{"compound": "CsZnBiF₆", "space_group": "P312", "method": "GGA-PBEsol", "ΔHf [eV atom⁻¹]": -2.46}